r²SCAN+rVV10 gives the ligand transfer F* + Ga(CH3)3 → CH3* + GaF(CH3)2, which hands CH3 to a top Ga atom (originally bonded to 5 F) on 5-fold site on the GaF₃(011̄2) surface (in-plane supercell area: 2.01 nm2) a d_C-Ga (new bond, product) of 1.94 angstrom.